Computed values

Task: estimate the r²SCAN+SOC result for the NbW3Mo6(100) surface in P21/m (14.9-Å-thick slab) (remark: doubtful: it includes the strain energy of another functional's geometry).
Answer: surface energy per unit area 3.36 J/m2

Task: estimate the DFT (r2SCAN) result for Y4P4Te3Se in Cm.
Answer: atomic volume 24.1 Å³ per atom

Task: estimate the DFT (r2SCAN) result for the V2MoO6(001) surface in P42/mnm (4.1-Å-thick slab).
Answer: surface energy per unit area 1.51 J/m2

Task: estimate the HLE16 result for Sb substituting for Te in NaInSeTe in Cc (1 in 8).
Answer: total spin moment ms of the cell 0.978 μB and highest spin magnetic moment among all atomic sites 0.415 μB

Q: What does DFT (PBEsol) give for the La2ScZn(110) surface in P4mm (10.0-Å-thick slab)?
A: The surface energy per unit area is 0.94 J/m2.

Q: What does hybrid DFT (HSE06) give for Mg4SeSTe2 in I-4?
A: The E_f is -1.24 eV atom⁻¹.

Task: estimate the DFT (PBEsol) result for BaMg in Pmma.
Answer: a-axis lattice constant 6.058 Å, cell length b 4.284 Å, lattice parameter c 6.058 Å, density ρ 3.414 g/cc, average nearest-neighbor distance 3.709 Å and mean bond length at the Mg site for 8-fold coordination 3.710 Å

Q: What does N12 give for Au3Ag2Sn2 in C2/m?
A: The average DOS within approximately ±0.4 eV of the Fermi level is 0.313 states/eV per atom.

Q: What does AM05 give for a neutral Ta vacancy in Zr3Ta2Ge3 in P63/mcm (32-atom cell)?
A: The average DOS within approximately ±0.4 eV of the Fermi level is 0.551 states/eV per atom.

Q: What does DFT (r2SCAN) give for barium at the cesium position in Cs2NaInH6 in Fm-3m (1 of 8 replaced)?
A: The theoretical largest energy gap near the Fermi level is 1.724 eV and the theoretical gap between the highest occupied and lowest unoccupied levels is 0.000 eV.

Q: What does EAM (force field) give for the (010) surface of TaW3 in Immm (6.7 Å film)?
A: The surface energy per unit area is 2.41 J/m2.

Task: estimate the PET-OMAD-S (machine-learned potential) result for a neutral Ti-on-Ru antisite (site 2 of 2) in Ti3Ru2 in P4/mmm (40-atom cell, Ru-rich).
Answer: E_f 2.77 eV